Simulation summary

orthorhombic NbTa2W5 in Cmmm was studied in HSE06 hybrid DFT (remark: doubtful: it includes the strain energy of another functional's geometry), where its relative energy vs. I4/mmm ordering equals 8.405 meV/atom.
Within SCAN+rVV10, orthorhombic Al3MoRu4 in Cmmm (Cmmm atomic arrangement with 42% mixed pairs) (remark: doubtful: it includes the strain energy of another functional's geometry) is found to have a relative energy vs. I4/mmm ordering of 2.224 meV/atom.
tetragonal BiCa4N2SbZn2 in P4/mmm (P4/mmm atomic arrangement with 100% mixed pairs) was studied in DFT-LDA (remark: doubtful: it includes the strain energy of another functional's geometry), where its relative energy vs. I4/mmm ordering equals -0.873 meV/atom.
orthorhombic SSc4Se2Si in Cmmm was studied in PET-MAD-S 1.6 (machine-learned potential), where its relative energy vs. I4/mmm ordering equals 8.595 meV/atom.
Within vdW-DF-C09, orthorhombic CS2Sc4Se in Cmme (remark: doubtful: it includes the strain energy of another functional's geometry) is found to have a relative energy vs. I4/mmm ordering of 17.08 meV/atom.
Within HSE06 hybrid DFT, monoclinic Cd3Se4Sn in P2/c (remark: doubtful: it includes the strain energy of another functional's geometry) is found to have a relative energy vs. I4/mmm ordering of -14.24 meV/atom.
Within HSE06 hybrid DFT, In4SiS3 in Pmmm (remark: doubtful: it includes the strain energy of another functional's geometry) is found to have a relative energy vs. I4/mmm ordering of 6.376 meV/atom.
Within DFT (PBEsol), orthorhombic AlIn2Sb3 in Cmmm is found to have a relative energy vs. I4/mmm ordering of 4.789 meV/atom.
Within r2SCAN meta-GGA, orthorhombic CdPbSe4Sn2 in Cmme (remark: doubtful: it includes the strain energy of another functional's geometry) is found to have a relative energy vs. I4/mmm ordering of 8.137 meV/atom.
monoclinic Hf2Pd9Pt3Sc2 in C2/m was studied in WC (remark: doubtful: it includes the strain energy of another functional's geometry), where its relative energy vs. I4/mmm ordering equals -0.038 meV/atom.
orthorhombic CdPb2SnTe4 in Cccm was studied in AM05 (remark: doubtful: it includes the strain energy of another functional's geometry), where its relative energy vs. I4/mmm ordering equals -12.45 meV/atom.
orthorhombic AcNaPb2S4 in Cmme was studied in r²SCANh (remark: doubtful: it includes the strain energy of another functional's geometry), where its relative energy vs. I4/mmm ordering equals 19.32 meV/atom.
Au2Cu in Fmmm (I4mm order) was studied in PET-MAD-S 1.6 (machine-learned potential), where its relative energy vs. I4/mmm ordering equals 0.000 meV/atom.
TiRu4Al3 in Cmmm was studied in r2SCAN meta-GGA, where its relative energy vs. I4/mmm ordering equals 2.614 meV/atom.
Within BEEF-vdW, monoclinic Mg2Pd3Pt9Sc2 in Cm (Cm atomic arrangement with 33% mixed pairs) (remark: doubtful: it includes the strain energy of another functional's geometry) is found to have a relative energy vs. I4/mmm ordering of 5.046 meV/atom.
Within r2SCAN meta-GGA, orthorhombic Au4BiSbSn2 in F222 (remark: doubtful: it includes the strain energy of another functional's geometry) is found to have a relative energy vs. I4/mmm ordering of -3.138 meV/atom.
Within r2SCAN meta-GGA, orthorhombic AgBiSb2Te4 in Cmmm (remark: doubtful) is found to have a relative energy vs. I4/mmm ordering of -15.90 meV/atom.
Sc2TiN3 in Cmcm was studied in TM (remark: doubtful: it includes the strain energy of another functional's geometry), where its relative energy vs. I4/mmm ordering equals -0.231 meV/atom.
Within SevenNet-0 (machine-learned potential), orthorhombic BiSc4Se3 in Cmmm is found to have a relative energy vs. I4/mmm ordering of -50.97 meV/atom.
Within HISS, orthorhombic AlAu4GaY6 in Cmmm (remark: doubtful: it includes the strain energy of another functional's geometry) is found to have a relative energy vs. I4/mmm ordering of -2.314 meV/atom.